Computed values

1. a-HfO$_{2}$ slab with 6.7 surface OH per nm², 2,2,6,6-tetramethyl-3,5-heptanedione (enol) adsorbed, surface cell area 2.39 nm²: transition-state theory on optB88-vdW//r2SCAN+rVV10 (remark: not checked against measurements; one patch of a glass that a learned potential made) Arrhenius E$_{a}$ for molecular desorption at 250 °C 1.66 eV, log10 k$_{des}$ (k$_{des}$ in s⁻¹) for desorption of the intact molecule at 150 °C -0.8, log10 k$_{des}$ (k$_{des}$ in s⁻¹) for desorption of the intact molecule at 250 °C 3.0, log10 k$_{des}$ (k$_{des}$ in s⁻¹) for desorption of the intact molecule at 350 °C 5.5, log10 k$_{des}$ (k$_{des}$ in s⁻¹) for desorption of the intact molecule at 450 °C 7.3
2. La-Pd compound LaPd (space group No. 63), single-crystalline, specularity parameter p = 0, average over crystal orientations: r2SCAN + a Boltzmann size-effect model (remark: not checked against measurements; its bulk resistivity comes from a calculation that missed its lab check) film resistivity ρ at t = 5 nm, T = 295 K 36.7 uOhm cm, film resistivity ρ at t = 10 nm, T = 295 K 30.0 uOhm cm, film resistivity ρ at t = 20 nm, T = 295 K 26.7 uOhm cm, film resistivity ρ at t = 50 nm, T = 295 K 24.9 uOhm cm
3. Ru (space group No. 194), under (0001)[1$\bar{1}$00] shear, all other stress components relaxed: DFT-PBEsol (remark: the same calculation in r2SCAN missed its lab check) theoretical shear strength at the first true-stress peak 18.5 GPa
4. dangling bond of Si3≡Si• type near the Si(001)/Al$_{2}$O$_{3}$ interface, 0.5 Å into the Si from interface 2, the lower (001) face of Si against Al2O3, total charge 0, reaction: Si• + HF → Si-F + H: HISS (remark: one path at one site in one model; the released atom ends up bonded, not free; an end point may not be fully relaxed; more than one step, with one saddle converged; the path dips below its start; not checked against measurements) energy barrier from the initial state to the transition state 0.62 eV
5. bare, unpassivated (110) RuAl, surface Ru atom (bonded to 6 Al and 4 Ru, and to Cl and In of the adsorbate; 0.1 Å above the adsorbate-free surface's top heavy atom) beside reacted InCl3 (split into ClIn (on Ru) and 2 × Cl (on Al and Ru)), surface concentration Γ = 1.00 nm⁻²: RPBE ΔSCF on r2SCAN+rVV10 geometries (remark: its lab check passed, but had no case like this; other products may be lower) Ru 3d5/2 core-level shift with respect to the substrate line 0.12 eV
6. gas-phase reaction CdH2 → CdH + H: a collision-limit estimate on r2SCAN-D4//PBE0-D3(BJ) (remark: not checked against measurements) log10 of the upper limit to the high-pressure-limit rate constant (s⁻¹) at 200 °C -15.4, log10 of the upper limit to the high-pressure-limit rate constant (s⁻¹) at 300 °C -9.8, log10 of the upper limit to the high-pressure-limit rate constant (s⁻¹) at 400 °C -5.9
7. Si-I, $\mathrm{B_{Si}}$–$\mathrm{Al_{Si}}$ pair, ground-state configuration in each charge state: DFT (r2SCAN) (remark: the pair may not be bound) (−1/−2) double acceptor level above the valence band 0.32 eV, dε(-1/-2)/dP, referenced to the VBM -5 meV/GPa, pressure coefficient of E$_{C}$ − ε(-1/-2) -13 meV/GPa
8. amorphous mixed oxide of indium, gallium and zinc in the atomic proportions 1:1:4, O atom (bonded to 1 In and 3 Zn at 1.96 to 2.28 Å), no defects, quench #2: r2SCAN with semicore states (remark: such values missed their lab check; a learned potential made the glass) NQCC C_Q for ¹⁷O 4.10 MHz